DFT results

* MgZn4O5 (Cm, monoclinic), neutral H(i), 30 atoms per supercell, pure elements as reference: SevenNet-l3i5 (machine-learned potential) formation energy 0.97 eV
* HfW2TiO8 (Cmmm, orthorhombic): revPBE (remark: doubtful: it includes the strain energy of another functional's geometry) formation energy from the elements -2.34 eV per atom
* MoGeSi(100) surface (Pmn21, orthorhombic), 10.1 Å thick film: MACE-MPA-0 (machine-learned potential) surface energy γ 2.07 J/m²
* Ge3C(11-20) surface (R3m, rhombohedral), 7.1 Å thick film: DFT-LDA average nearest-neighbor distance ⟨d_NN⟩ 2.071 Å, geometric slab thickness excluding atomic radii 6.770 Å, minimum nearest-neighbour distance 1.908 Å
* W3MoSSe7 (P3m1, trigonal), neutral Va(Se) (site 4 of 7), 36 atoms per supercell, pure elements as reference: PET-MAD-S 1.6+D3(BJ) (machine-learned potential) formation energy 3.40 eV
* AlGa3H12 (R-3m, rhombohedral): DFT (PBEsol) average volume per atom 12.0 Å³/atom
* MgPb(11-20) surface (R-3m, rhombohedral), 8.9 Å thick film: DFT (PBE) E_vac − E_F 3.68 eV
* NbFeCoSi (F-43m), (110) surface, 6.2 Å film: DFT (PBEsol) total magnetic moment per atom 0.04 μB/atom